DFT results

ordered In0.5AlGa0.5S3 (R3, rhombohedral); DFT (LDA); hole effective mass (harmonic mean over directions) 0.617 m_e
NbP (P-6m2); TPSS; average Fermi velocity 3.427 10⁵ m/s